Simulation summary

According to r2SCAN meta-GGA, BaBiO2F in P21/m has an effective longitudinal optical phonon frequency of 47 meV.

According to r2SCAN+U, Ba3MnSb2O9 in No. 15 has a F_vib(50 K) of 55 meV atom⁻¹, a F_vib(100 K) of 52 meV atom⁻¹, a F_vib(200 K) of 38 meV atom⁻¹, a F_vib(298 K) of 16 meV atom⁻¹, a F_vib(600 K) of -89 meV atom⁻¹ and a F_vib(1000 K) of -286 meV atom⁻¹.

At the r2SCAN+U level, RbCrV2O7 in P2/c (at 600 K) shows a κL along a in a single 100 nm grain of 0.79 W/mK, a lattice thermal conductivity κL of an individual 100 nm crystallite along the b axis of 2.2 W/mK and a c-axis κph within one 100 nm crystallite of 2.8 W/mK.

According to r2SCAN+U, Cr2(PO4)I in P21/c (at 600 K) has a percentage ratio of third-order to harmonic forces under classical thermal sampling of 21, a percentage contribution of four-phonon processes to the scattering of heat-carrying phonons of 24 and a wave-like tunneling share of κL in percent of 36.

According to HSE06 + spin-orbit coupling, p-type transport in Ag6GeO4(SO4) in No. 141 has a Seebeck coefficient at 300 K and a carrier concentration of 1e+18 cm⁻³ of 535 μV K⁻¹, a Seebeck coefficient at 300 K and a carrier concentration of 1e+19 cm⁻³ of 337 μV K⁻¹, a Seebeck coefficient at 300 K and a carrier concentration of 1e+20 cm⁻³ of 152 μV K⁻¹ and a Seebeck coefficient at 300 K and a carrier concentration of 1e+21 cm⁻³ of 31 μV K⁻¹.

At the r2SCAN meta-GGA level, Rb2LiLa(BO3)2 in No. 14 shows a constant-volume specific heat (Cv, 298 K) of 0.485 J/g·K.

According to r2SCAN + spin-orbit coupling, SrGaAsO in P63mc has an undoped conductivity σ divided by scattering time τ at 900 K of 0.00018 ×10¹⁸ per Ω m s.

According to r2SCAN meta-GGA, Sr2VN3 in No. 15 (absolute temperature 300 K) has an a-axis phonon thermal conductivity κph of 2.2 W/mK, a lattice thermal conductivity κl in the b direction of 1.6 W/mK and a κL along c of 1.6 W/mK.

At the r2SCAN + spin-orbit coupling level, electrons in MoS2 in P63/mmc shows a Seebeck coefficient at 600 K and a carrier concentration of 1e+18 cm⁻³ of -710 μV K⁻¹, a Seebeck coefficient at 600 K and a carrier concentration of 1e+19 cm⁻³ of -512 μV K⁻¹, a Seebeck coefficient at 600 K and a carrier concentration of 1e+20 cm⁻³ of -316 μV K⁻¹ and a Seebeck coefficient at 600 K and a carrier concentration of 1e+21 cm⁻³ of -142 μV K⁻¹.

According to r2SCAN+rVV10, BaSr5S6 in C2/m (at 300 K) has a frequency at 50% cumulative lattice thermal conductivity for 100 nm grains of 70 cm-1 and a frequency at 90% cumulative lattice thermal conductivity for 100 nm grains of 142 cm-1.

According to r2SCAN+U, NaVSi2O6 in No. 15 has a maximum phonon frequency of 1149 cm-1, a highest zone-centre LO frequency of 1149 cm-1, an average phonon wavenumber of 479 cm-1, a Debye temperature θD from the average phonon frequency of 919 K, a largest phonon band gap of 108 cm-1 and a ZPE of 89.1 meV atom⁻¹.

At the HSE06 hybrid DFT level, AgZnGaS3 in No. 8 shows a clamped-ion dielectric permittivity ε(∞) of 5.60, an optical index n of 2.37, a birefringence magnitude of 0.045, a below-gap reflectance of 0.165 and an αe of 18.1 Å³ per formula unit.

At the HSE06 + spin-orbit coupling level, p-type transport in molybdenum trioxide (MoO3) in No. 7 shows a (PF/τ)_max (300 K) of 8.3 ×10¹⁰ W/(m K² s), a (PF/τ)_max (600 K) of 16 ×10¹⁰ W/(m K² s) and a (PF/τ)_max (900 K) of 23 ×10¹⁰ W/(m K² s).

At the r2SCAN meta-GGA level, PdSbSe in No. 198 shows a Tc using a Morel–Anderson pseudopotential μ* of 0.10 of 0.88 K and a Tc using a Morel–Anderson pseudopotential μ* of 0.16 of 0.15 K.

According to r2SCAN meta-GGA, Ba3AlO5 in No. 140 has a net magnetic moment μ of 0.11 μB/atom.

According to PBEsol + spin-orbit coupling, RuSn2 in No. 140 has a resistivity at 300 K with current parallel to a of 19 μΩ·cm and a ρc(300 K) of 39 μΩ·cm.

At the r2SCAN meta-GGA level, Sr3P3N7 in No. 13 shows a nearest-neighbour bond length d(P–N) of 1.59 angstrom and a nearest-neighbour bond length d(Sr–N) of 2.50 angstrom.

At the r2SCAN+U level, CaNiPt3O8 in No. 166 (absolute temperature 300 K) shows a 50% quantile of the κL-weighted phonon frequency distribution of 69 cm-1 and a 90% quantile of the κL-weighted phonon frequency distribution of 146 cm-1.

At the r2SCAN meta-GGA level, 33R-SiC in R3m (at 300 K) shows a phononic part of the thermal conductivity of 350 W/mK, a kL (no isotope scattering) of 390 W/mK, a κ_lat (grain size 100 nm) of 86 W/mK, a phonon thermal diffusivity Dph of 160 mm²/s, a volumetric heat capacity at constant volume of 2.14 MJ/(m³ K) and a heat-capacity-weighted anharmonic linewidth (% of frequency) of 0.14. Experimentally, SiC (α, P63mc) has a thermal conductivity of 500 W/(m K) (298 K).

At the r2SCAN meta-GGA level, C12A7 (Ca12Al14O33) in No. 82 shows a n (E ⊥ c) of 1.635 and a nc of 1.642. When Ca12Al14O33 (cubic, I-43d) is measured, the refractive index is 1.616 (anhydrous). When Ca12Al14O33 (mayenite, I-43d) is measured, the refractive index is 1.643 (at 589 nm).

According to r2SCAN+U, Mn2V3O8 in No. 12 has a F_vib(50 K) of 68 meV atom⁻¹, a F_vib(100 K) of 67 meV atom⁻¹, a F_vib(200 K) of 59 meV atom⁻¹, a F_vib(298 K) of 44 meV atom⁻¹, a F_vib(600 K) of -37 meV atom⁻¹ and a F_vib(1000 K) of -200 meV atom⁻¹.

According to r2SCAN+rVV10, Zn2P2S6 in R-3 has a maximum phonon frequency of 602 cm-1, a highest zone-centre LO frequency of 598 cm-1, an average phonon wavenumber of 255 cm-1, a Debye temperature θD from the average phonon frequency of 489 K, a largest phonon band gap of 109 cm-1 and a ZPE of 47.5 meV atom⁻¹.

According to r2SCAN meta-GGA, Ba2NbO(PO4)2F in P21 has a maximum e33 over all directions of 0.06 C m⁻², a longitudinal piezoelectric d constant maximised over direction of 1.0 pC/N, a largest shear piezoelectric modulus d of 1.5 pC/N, an absolute value of the hydrostatic piezoelectric charge coefficient of 0.2 pC/N, a largest longitudinal piezoelectric voltage constant of 11.5 mV m/N and a highest thickness coupling coefficient k_t² of 0.0 %.

At the r2SCAN+U level, NaSmCoWO6 in No. 4 shows a F_vib(50 K) of 62 meV atom⁻¹, a F_vib(100 K) of 60 meV atom⁻¹, a F_vib(200 K) of 50 meV atom⁻¹, a F_vib(298 K) of 32 meV atom⁻¹, a F_vib(600 K) of -60 meV atom⁻¹ and a F_vib(1000 K) of -238 meV atom⁻¹.